TiNbO4 (I-4m2), (100) surface, 5.9 Å film by r2SCAN -> net moment 0.06 μB per atom
orthorhombic Ni2Pt (Immm) by PBE -> net moment 0.57 μB per atom
(110)-oriented orthorhombic Ni3Pd surface (Pmmm), 6.2 Å thick film by PBEsol -> net moment 0.66 μB per atom
rutile CrO2 (P42/mnm), (001) surface, 7.2 Å film by r2SCAN -> net moment 0.67 μB per atom
CoCl2 (P-3m1) by LDA -> net moment 1.00 μB per atom
FeCo, (110) film, about 8 Å thick, with Al for the outermost Co by PBEsol -> net moment 1.58 μB per atom
alpha-MnTe (P63/mmc), (11-20) surface, 8.4 Å film by LDA (remark: not the ground state) -> net moment 2.06 μB per atom
hexagonal iron monoselenide (FeSe) (P63mc), (10-10) slab, 13.5 Å thick film by PBE (remark: not the ground state) -> net moment 1.26 μB per atom
monoclinic Ni2PdPt2 (Cm) by LDA -> net moment 0.44 μB per atom
(010)-oriented orthorhombic O4VW surface (Cmmm), 10.3 Å thick film by PBE -> net moment 0.37 μB per atom
Ti3Cr2N5 (C2/m), (100) surface, 4.3 Å film by PBEsol -> net moment 0.15 μB per atom
(100)-oriented orthorhombic O4RuTi surface (Cmmm), 6.5 Å thick film by PBEsol -> net moment 0.04 μB per atom
BeFeCo2 (Fm-3m) by r2SCAN -> net moment 1.23 μB per atom
tetragonal Al2CoRh (P4/mmm) by WC -> net moment 0.06 μB per atom
Mn2SeSO8 (Amm2) by PBE -> net moment 0.83 μB per atom
NiCuO4 (Imma), (110) surface, 6.0 Å film by PBE -> net moment 0.16 μB per atom
(110)-oriented tetragonal Fe2NNiO surface (I4mm), 5.9 Å thick film by PBE -> net moment 1.30 μB per atom
(100)-oriented tetragonal Fe2GdGe2 surface (I4/mmm), 6.0 Å thick film by PBEsol -> net moment 2.09 μB per atom
Mn2FeSn (Ama2), (100) surface, 4.3 Å film by PBE -> net moment 2.33 μB per atom
monoclinic CdCl4Ni (C2/m), 2D form, 1-layer-thick film by HSEsol -> net moment 0.33 μB per atom
hexagonal CoCu (P-6m2) by optB86b-vdW -> net moment 0.76 μB per atom
CuAu-type NiPt by r²SCAN+rVV10 -> net moment 0.64 μB per atom [lab value: NiPt (disordered, Fm-3m): saturation moment per atom 0.25 μB (disordered, vibrating sample magnetometer)]
(10-11)-oriented rhombohedral Co2CuNi2 surface (R-3m), 8.5 Å thick film by LDA -> net moment 0.91 μB per atom
tetragonal diiron silicide (Fe2Si) (I4/mmm), (001) slab, 8.8 Å thick film by PBEsol -> net moment 1.03 μB per atom
Ni (Fm-3m) by PBE -> net moment 0.66 μB per atom [lab value: saturation moment per atom 0.6 μB (bulk value)]
RhCo (P-6m2), (11-20) surface, 3.9 Å film by PBE -> net moment 1.41 μB per atom
trigonal AsBrV (P3m1), 2D form, layer count 2 by LDA -> net moment 0.03 μB per atom
(111)-oriented L12 FeNi3 surface, 8.2 Å thick film by LDA -> net moment 1.17 μB per atom
iron rhodium (FeRh), (110)-oriented film, ≈10 Å thick, Fe → Al substitution at the outermost Fe sites by PBE -> net moment 1.28 μB per atom
L12 Fe3Pd by PBEsol -> net moment 2.13 μB per atom
MnZnPd2 (Pmmm), (110) surface, 6.7 Å film by RPBE -> net moment 1.13 μB per atom
(001)-oriented orthorhombic CoRu surface (Cmcm), 11.7 Å thick film by optB86b-vdW -> net moment 0.37 μB per atom